Calculated properties

Formula & Case & Method & Remark & Result \\
\hline
aqueous-phase reaction of F⁻ with SiH$_{2}$(OH)-SiH$_{3}$ (Si cluster model) that breaks the Si-Si bond & plus 3 explicit H2O, etchant conc. 1 M, proceeding associatively & ωB97M-V/C-PCM//B3LYP-D4 & this method missed its lab check; in ωB97M-V/SMD it lies below a neighboring minimum, so is no barrier from that side & G(TS3, H transfer) − G(isolated reactants) at 25 °C 36.0 kJ mol⁻¹ \\
aqueous cleavage of the Si-O bond of SiF2-O in the ring SiF2O(SiH2O)4 (a cluster model of SiO2) by HF2⁻ & plus 3 explicit H2O, etchant conc. 1 M, proceeding associatively & r2SCAN-D4/SMD//B3LYP-D4 & this method missed its lab check; in ωB97M-V/SMD it lies below a neighboring minimum, so is no barrier from that side & G(TS3, H transfer) − G(isolated reactants) at 25 °C -23.9 kJ mol⁻¹ \\
H$_{3}$PO$_{4}$-promoted aqueous-phase hydrolysis of the Si-O linkage in the Si(OH)F$_{2}$-OSiH$_{3}$ cluster representing SiO$_{2}$ & plus 3 explicit H2O, etchant conc. 1 M, proceeding associatively & r2SCAN-D4/SMD//B3LYP-D4 & this method missed its lab check; in ωB97M-V/SMD it lies below a neighboring minimum, so is no barrier from that side & G(TS3, H transfer) − G(isolated reactants) at 25 °C 24.1 kJ mol⁻¹ \\
Si–N bond cleavage in the silicon oxynitride cluster model Si(OSiH$_{3}$)$_{2}$(OH)-NHSiH$_{3}$ by OH⁻ in aqueous solution & plus 3 explicit H2O, etchant conc. 1 M, proceeding associatively & PBE0-D3(BJ)/SMD//B3LYP-D4 & this method missed its lab check; in ωB97M-V/SMD it lies below a neighboring minimum, so is no barrier from that side & free energy of the third transition state (Si-N bond breaking with hydrogen transfer) with respect to the isolated reactants at 25 °C 27.8 kJ mol⁻¹ \\
the aqueous cleavage of the Si-O bond of SiF3-OSiH3 (a cluster model of SiO2) by water (helped by HF) & 3 further explicit waters, etchant at 1 mol/L, associative path & LC-ωPBE-D3(BJ)/SMD//B3LYP-D4 & this method missed its lab check; in ωB97M-V/SMD it lies below a neighboring minimum, so is no barrier from that side & free energy of the third transition state (2 hydrogen transfers) relative to the isolated reactants at 25 °C 28.8 kJ mol⁻¹ \\
aqueous cleavage of the Zn-O bond of Zn(OH)(H2O)2-OGa(OH)2(H2O) (a cluster model of an oxide of In, Ga, Zn or Sn, such as IGZO or ITO) by oxalic acid & 3 additional explicit waters, etchant concentration 1 mol/L, via initial coordination of the entering group to the metal & LC-ωPBE-D3(BJ)/SMD//B3LYP-D4 & this method missed its lab check; in ωB97M-V/SMD it lies below a neighboring minimum, so is no barrier from that side; a structure keeps a stray imaginary mode; includes the metal's uptake of water; the metal may hold too few waters; forms with a further bridge, which can be much lower, were left out & G(TS3, H transfer) − G(isolated reactants) at 25 °C -62.1 kJ mol⁻¹ \\
the aqueous cleavage of the Si-N bond of Si(NH2)2(OH)-NHSiH3 (a cluster model of silicon nitride) by NH2O⁻ & 3 further explicit waters, etchant at 1 mol/L, associative path & ωB97M-V/SMD//B3LYP-D4 & this method missed its lab check; in ωB97M-V/SMD it lies below a neighboring minimum, so is no barrier from that side & free energy at 25 °C of the third activated complex (cleavage of the Si-N bond) with the separated reactants taken as zero 45.0 kJ mol⁻¹ \\
aqueous cleavage of the Si-N bond of Si(OH)3-N(SiH3)2 (a cluster model of silicon nitride) by NH2OH (by its O) & plus 3 explicit H2O, etchant conc. 1 M, proceeding associatively & r2SCAN-D4/SMD//B3LYP-D4 & this method missed its lab check; in ωB97M-V/SMD it lies below a neighboring minimum, so is no barrier from that side & free energy at 25 °C of the third activated complex (cleavage of the Si-N bond) with the separated reactants taken as zero 53.7 kJ mol⁻¹ \\
cleavage of the Si–O bond by HF in water for the Si(OH)F$_{2}$-OSi(OH)$_{3}$ cluster model of SiO$_{2}$ & plus 3 explicit H2O, etchant conc. 1 M, proceeding associatively & r2SCAN-D4/SMD//B3LYP-D4 & this method missed its lab check; in ωB97M-V/SMD it lies below a neighboring minimum, so is no barrier from that side & free energy at 25 °C of the third activated complex (cleavage of the Si-O bond) with the separated reactants taken as zero 23.3 kJ mol⁻¹ \\
the aqueous cleavage of the Si-N bond of Si(OH)F2-NHSiH3 (a cluster model of silicon nitride) by HF with H3O⁺ & 3 further explicit waters, etchant at 1 mol/L, its parts already together, associative path & ωB97M-V/SMD//B3LYP-D4 & this method missed its lab check; no saddle was found, so a constrained structure stands in for it & free energy at 25 °C of the third activated complex (cleavage of the Si-N bond) with the separated reactants taken as zero -4.8 kJ mol⁻¹ \\
aqueous TaO(OH)$_{2}$-OTaO(OH)$_{2}$ + H$_{2}$PO$_{4}$⁻ reaction (Ta–O cleavage, Ta$_{2}$O$_{5}$ cluster model) & 3 additional explicit waters, etchant concentration 1 mol/L, via initial coordination of the entering group to the metal & LC-ωPBE-D3(BJ)/SMD//B3LYP-D4 & this method missed its lab check; in ωB97M-V/SMD it lies below a neighboring minimum, so is no barrier from that side; includes the metal's uptake of water; the metal may hold too few waters; forms with a further bridge, which can be much lower, were left out & free energy at 25 °C of the third activated complex (cleavage of the Ta-O bond) with the separated reactants taken as zero -47.5 kJ mol⁻¹ \\
the aqueous cleavage of the Ge-O bond of GeF3-OGe(OH)3 (a cluster model of GeO2) by HCl & 3 further explicit waters, etchant at 1 mol/L, its parts already together, associative path & r2SCAN-D4/SMD//B3LYP-D4 & this method missed its lab check; in ωB97M-V/SMD it lies below a neighboring minimum, so is no barrier from that side & G(TS3, H transfer) − G(isolated reactants) at 25 °C -45.3 kJ mol⁻¹ \\